DFT-r2SCAN run on MnCo3Ga4 (P4/mmm), (104) surface finished: WF = 4.59 eV